r²SCAN predicts that a Ga atom (bonded to 4 O at 1.81 to 1.89 Å) in a-InGaZnO4 (low density, 5.53 g/cc) (quenched sample no. 5, free of defects) (remark: such values missed their lab check; a learned potential made the glass) has a ⁷¹Ga NMR quadrupolar coupling parameter C_Q of -15.3 MHz and an EFG asymmetry parameter η of 0.72.